First-principles data

| crystal | space group | system | functional | remark | result |
|---|---|---|---|---|---|
| cubic CoSi₂ (cobalt disilicide) | Fm-3m | free-standing (111) slab, 3.07 nm thick,, 30 atomic layers, both faces Si-terminated and cut 0.77 Å above the next Co layer, with 8.2 F atoms/nm² adsorbed in an ordered layer on the top face, 300 K, current along [10-1], by projection on atomic spheres | r2SCAN meta-GGA | - | ballistic conductance projected onto layer 18 from the top (Si), normalised to the total 1.0 %; ballistic conductance projected onto layer 19 from the top (Si), normalised to the total 1.0 %; ballistic conductance projected onto layer 20 from the top (Co), normalised to the total 7.8 %; ballistic conductance projected onto layer 21 from the top (Si), normalised to the total 1.0 %; ballistic conductance projected onto layer 22 from the top (Si), normalised to the total 1.0 %; ballistic conductance projected onto layer 23 from the top (Co), normalised to the total 8.5 % |
| short-circuited Pt/BaTiO₃/Pt heterostructure (tetragonal P4mm film, all layers (001)-oriented) | - | 13 cation planes thick, ending in BaO, fcc Pt strained to fit the film, abrupt single-domain model | HSE06 band edges on the r2SCAN+rVV10 line-up | this method missed its lab check | n-type Schottky barrier with polarisation pointing away from the interface 0.98 eV; Schottky barrier for electrons Φ_Bn (P toward the contact) 1.41 eV; Φ_p (P pointing away from the interface) 2.36 eV; p-type Schottky barrier with polarisation pointing towards the interface 1.93 eV |
| gaseous SF3Br⁺ | - | doublet, cation of: bromotrifluorosulfur | ωB97X-D3(BJ) | - | Br Hirshfeld spin population 1.00 |
| gas-phase dissociative ionization e⁻ + SiMe2(OH)2 → SiMe2(OH) + OH⁺ + 2 e⁻ | - | - | B2GP-PLYP-D3(BJ)//ωB97X-D3(BJ) | not checked against measurements | thermochemical threshold at 0 K 18.62 eV |
| amorphous In-Ga oxide (In:Ga = 1:1) | - | O atom (neighbours Ga at 1.86 Å (which has 3 O), In at 2.20 Å (6 O), In at 2.21 Å (6 O), In at 2.40 Å (6 O); 3.1 Å from the defect) at an O vacancy (charge +1; the missing O was bonded to 1 In and 2 Ga; nearest metals Ga at 1.7 Å, In at 1.9 Å, Ga at 2.6 Å, Ga at 3.3 Å and In at 3.4 Å) | LAK on r2SCAN geometries | a learned potential made the glass; this form is never the stable one in HSE06 | s-like net spin within the atom's PAW radius 0.003 electrons; p spin population ρ_p inside the atom's PAW sphere 0.037 electrons |
| slab model of the monoclinic HfO₂ (-111) surface (P21/c, free-standing, 5 cation layers) | - | at -1.5% biaxial strain, bare | r2SCAN+rVV10 | not checked against measurements | mean bond length of surface oxygen with 2 cation neighbours 1.96 Å; average q_Bader of surface O bound to 2 cations -1.21 e; mean bond length of surface oxygen with 3 cation neighbours 2.11 Å; average q_Bader of surface O bound to 3 cations -1.32 e; mean bond length of surface oxygen with 4 cation neighbours 2.17 Å; average q_Bader of surface O bound to 4 cations -1.35 e |
| organosilicate glass (SiCOH) with 25% of its bridges as Si-CH₂-Si (Si₃₂C₁₆O₄₈H₃₂ model) | - | one N2 molecule, at one cell's bottleneck, in a ring of 7 Si, 1 C and 6 O atoms, centred 1.53 Å from the nearest atom of the undisturbed glass, closest contact N to H 2.38 Å | r2SCAN+rVV10 | not checked against measurements; the glass is a bond-switching model; the top is approximate, as no saddle converged | permeation barrier (highest point on the lowest-barrier path through the glass, relative to the free gas) 0.91 eV; diffusion barrier (highest point on the lowest-barrier path through the glass, relative to the lowest-energy site) 1.20 eV; zero-point energy correction to the permeation barrier 0.05 eV |
| one added water molecule (whole or as two hydroxyls) in amorphous InGaZnO4 (cooled at 3 K/ps) | - | charge 0, as two hydroxyls, with O bonded to In at 2.20 Å, In at 2.29 Å, In at 2.44 Å, and O bonded to Ga at 1.91 Å, Zn at 1.98 Å | r2SCAN meta-GGA | a learned potential made the glass | highest harmonic frequency from a partial Hessian of the defect atoms only 3619 1/cm; average Bader effective charge of the O in question -1.28 e |
| bare TiN(100) | - | reaction WF6 → WF5* + F* at a full inhibitor layer of bis(dimethylamino)dimethylsilane (bound by SiMe2(NMe2)2 → SiC4H12N* + C2H6N*; 1.1 per nm²), 1.78 nm² cell, gas at 10 Pa | transition-state theory on optB88-vdW//r2SCAN+rVV10 | not checked against measurements; with estimated vibrations | log10(r_net / s⁻¹) per site at 250 °C, competing reactions neglected 4.1; log10(r_net / s⁻¹) per site at 400 °C, competing reactions neglected 4.1; log10(r_net / s⁻¹) per site at 550 °C, competing reactions neglected 4.0 |
| amorphous gallium zinc oxide with an atomic Ga:Zn ratio of 1:1 | - | Zn atom (with a share of the trapped electrons; neighbours O at 1.96, 2.01 and 2.21 Å; nearest metal Ga at 2.38 Å; 1.82 Å from the defect) at an O vacancy holding one H (charge -1; as H on metal; the missing O was bonded to 2 Ga and 2 Zn; nearest metals Ga at 1.3 Å, Zn at 1.8 Å, Zn at 2.1 Å, Zn at 3.2 Å and Zn at 3.4 Å) | LAK on r2SCAN geometries | such values missed their lab check; a learned potential made the glass; metals trap two of the electrons, and in HSE06 such forms are almost never as stable as charge +1 | ⁶⁷Zn NQCC (C_Q) 21.4 MHz; η (EFG) 0.73 |
| SnF₄ bulk | I4/mmm | etch reaction SnF4(s) + 2 HNMe2(g) → SnF2(NMe2)2(g) + 2 HF(g) | ωB97M-V//r2SCAN+rVV10 | only r2SCAN+rVV10 has a lab check's verdict | overall reaction energy per atom removed 2.69 eV |
| dissociation of adsorbed AlClI into AlI* and Cl* on Al-terminated Al₃Ti(110) | - | - | harmonic transition-state theory on rev-vdW-DF2 | this method missed its lab check on barriers | log10 k_f(200 °C) in s⁻¹ 8.2; log10 k_f(300 °C) in s⁻¹ 9.0; log10 k_f(400 °C) in s⁻¹ 9.5; log₁₀(k_−1/s⁻¹), reverse step, per site with θ = 1 for each reacting adsorbate, T = 300 °C 12.3 |